Computed values

Hf2VC3 (space group C2/m), (100) surface, 20.3 Å film by GGA-PBE → surface energy 1.45 J m-2
delta-WN (space group P-6m2), (11-20) surface, 10.0 Å film by r²SCAN (remark: doubtful: it includes the strain energy of another functional's geometry) → surface energy 1.90 J m-2
InI (space group Cmcm), (001) surface, 7.0 Å film by PET-OMAD-S (machine-learned potential) → surface energy 0.19 J m-2
wurtzite zinc(II) sulfide (space group P6_3mc, no. 186), (10-10) surface plane, 16.7 Å thin film by LAK (remark: doubtful: it includes the strain energy of another functional's geometry) → surface energy 0.54 J m-2
Na2CdSi (space group F-43m, no. 216), (110) surface plane, 12.3 Å thin film by MACE-MPA-0 (machine-learned potential) → surface energy 0.31 J m-2
MgCdAsCl (space group P3m1, no. 156), (11-20) surface plane, 4.4 Å thin film by PET-OMAD-S (machine-learned potential) → surface energy 0.24 J m-2
rhombohedral Bi (space group R-3m), (0001) surface, 3.9 Å film by WC (remark: doubtful: it includes the strain energy of another functional's geometry) → surface energy 0.28 J m-2 [experiment: Bi (phase not stated): mean surface energy 0.5 J/m² (513 K)]
B2 AlRu, (110) surface plane, 6.3 Å thin film by BLYP (remark: doubtful: it includes the strain energy of another functional's geometry) → surface energy 1.49 J m-2
B1 hafnium mononitride, (001) surface plane, 9.0 Å thin film by MACE-MPA-0 (machine-learned potential) → surface energy 1.36 J m-2
Mg2PCl (space group P-6m2, no. 187), (11-20) surface plane, 6.7 Å thin film by r²SCAN → surface energy 0.37 J m-2
Li2TaNbO6 (space group Amm2, no. 38), (010) surface plane, 10.0 Å thin film by MACE-MPA-0 (machine-learned potential) → surface energy 0.31 J m-2
Al3As2Sb (space group P3m1, no. 156), (11-20) surface plane, 6.2 Å thin film by vdW-DF2 (remark: doubtful: it includes the strain energy of another functional's geometry) → surface energy 0.66 J m-2